First-principles data

bare, unpassivated amorphous InGaZnO₄, Si atom (in H8NSi3; bonded to 3 H and N; Si-N 1.80 Å) of reacted trisilylamine (split into H8NSi3 (on O and Zn) and H (on Ga)), coverage 0.86 per nm²; HSE06 ΔSCF on r2SCAN+rVV10 geometries (remark: its lab check passed, but had no case like this; one small patch, and a learned potential made the glass; other products may be lower); Si 2p3/2 binding energy (referenced to the vacuum level of the adsorbate-free surface, calibrated to one measured line): 107.45 eV